DFT results

| crystal | case | functional | remark | bonded C–H distance [Å] | perpendicular height above the outermost heavy atom of the adsorbate-free substrate [Å] |
|---|---|---|---|---|---|
| dried amorphous SiO2, with strained, exposed Si and 1.4 free OH per nm² | C atom (bonded to H and 2 C; C-C 1.37 to 1.41 Å) of intact adsorbed pyrrole, coverage 0.69 per nm² | r2SCAN+rVV10 | one small patch, and a learned potential made the glass; the surface is metastable, as it has a lower form | 1.08 | 0.4 |